{"compound": "P2/c YTaO4 (001) with a P63/mmc La (0001) overlayer", "method": "r2SCAN+rVV10", "remark": "this method failed a lab check: work of separation", "work of separation W_sep [J/m^2]": 1.45}
{"compound": "F-43m BN (110) with a Pm-3n W (110) overlayer", "method": "r2SCAN+rVV10", "remark": "this method failed a lab check: work of separation", "work of separation W_sep [J/m^2]": 2.98}
{"compound": "P-3m1 HfS2 (0001) with an I4/mmm NbGa3 (001) overlayer", "method": "r2SCAN+rVV10", "remark": "this method failed a lab check: work of separation", "work of separation W_sep [J/m^2]": 0.62}
{"compound": "TeO2 (101) with a Ni (111) overlayer", "method": "r2SCAN+rVV10", "remark": "this method failed its lab check", "work of separation W_sep [J/m^2]": 1.39, "work of adhesion (limited to the metal's work of cohesion) [J/m^2]": 1.39, "equilibrium contact angle [degrees]": 116}
{"compound": "F-43m CuBr (100) with an I4/mcm SrS2 (112) overlayer", "method": "r2SCAN+rVV10", "work of separation W_sep [J/m^2]": 0.71, "closest atomic contact across the interface [Å]": 2.18, "interfacial dipole [eV]": -1.41}
{"compound": "P41212 SiO2 (101) with a P63/mmc WS2 (0001) overlayer", "method": "r2SCAN+rVV10", "work of separation W_sep [J/m^2]": 0.30, "closest atomic contact across the interface [Å]": 2.72, "interfacial dipole [eV]": -1.13}
{"compound": "Cc Ga2Se3(010) on F-43m GaP(110)", "method": "r2SCAN+rVV10", "work of separation W_sep [J/m^2]": 1.39, "closest atomic contact across the interface [Å]": 2.32, "interfacial dipole [eV]": -0.53}
{"compound": "I4/mcm TiSb2(101) on Fm-3m Co2MnSi(110)", "method": "r2SCAN+rVV10", "work of separation W_sep [J/m^2]": 2.45, "closest atomic contact across the interface [Å]": 2.45, "work function of TiSb2 minus that of Co2MnSi [eV]": -0.39}
{"compound": "TaN-terminated Ta2N (10−11) with an Y (0001) overlayer", "method": "r2SCAN+rVV10", "remark": "this method failed its lab check", "work of separation W_sep [J/m^2]": 2.99, "work of adhesion (limited to the metal's work of cohesion) [J/m^2]": 2.42, "equilibrium contact angle [degrees]": 0}
{"compound": "Pa-3 RuTe2 (100) with a P4/nmm PrOI (001) overlayer", "method": "r2SCAN+rVV10", "work of separation W_sep [J/m^2]": 0.22, "closest atomic contact across the interface [Å]": 3.89, "interfacial dipole [eV]": -0.14}
{"compound": "I-42d MgGeP2 (100) with a Fm-3m SrF2 (110) overlayer", "method": "r2SCAN+rVV10", "work of separation W_sep [J/m^2]": 0.31, "closest atomic contact across the interface [Å]": 1.72, "interfacial dipole [eV]": -1.35}
{"compound": "P-3m1 Cs2PtC2 (10-10) with a P42/mnm SnO2 (100) overlayer", "method": "r2SCAN+rVV10", "work of separation W_sep [J/m^2]": 0.60, "closest atomic contact across the interface [Å]": 2.96, "interfacial dipole [eV]": 3.75}